Simulation summary

Ti2ZnSn (Pmmm, #47), at 1.5 GPa
functional: PET-OMat-S (machine-learned potential)
remark: without LO-TO splitting
ω_max(Γ): 252 cm⁻¹